Calculated properties

RuO(dmpd) adsorbed on Ru(10-15), dmpd: 2,4-dimethylpentadienyl
functional: rev-vdW-DF2
remark: this method missed its lab check
formation energy ΔEf with respect to solid ruthenium and gaseous CH4, H2O and H2: 3.66 eV

atomic H adsorbed on Rh(111) precovered with 4.0 Cl per nm², 1.01 nm² cell
functional: RPBE//rev-vdW-DF2
remark: the same calculation in rev-vdW-DF2 missed its lab check on clean surfaces
formation energy relative to H2(g): -0.16 eV
weakening of adsorption relative to the clean surface (positive if weaker): 0.21 eV

O_i in amorphous InGaZnO4, site relaxing to a peroxide at q = 0, d(O–Zn) = 1.94 Å and d(O–In) = 2.19 Å on the first O, d(O–In) = 2.16, 2.20, 2.30 Å on the second, EF = E_CBM, μ_O = ½E(O2)
functional: DD-PBE0
remark: a learned potential made the glass; not checked against measurements, and a related check on crystals missed; a single hole may be bound too weakly; one site in one model
defect formation energy E^f[X^q] for q = -1: -0.11 eV

CCHCO adsorbed on the Ir (111) facet
functional: r2SCAN+rVV10//rev-vdW-DF2
remark: the same calculation in rev-vdW-DF2 missed its lab check
formation energy referenced to gas-phase CH4, H2O and H2: 3.87 eV

CCCHCO adsorbed on the Mo (110) facet
functional: optB88-vdW//rev-vdW-DF2
remark: the same calculation in rev-vdW-DF2 missed its lab check
formation energy referenced to gas-phase CH4, H2O and H2: 3.46 eV

TiNBr adsorbed on N/Ti-terminated TiN(100)
functional: rev-vdW-DF2
remark: this method missed its lab check
formation energy ΔEf with respect to solid titanium and gaseous HBr, NH3 and H2: -1.77 eV

CH2C(O)CHNCHO adsorbed on the Cu (111) facet
functional: rev-vdW-DF2
remark: this method missed its lab check
formation energy ΔEf with respect to gaseous CH4, H2O, NH3 and H2: 6.10 eV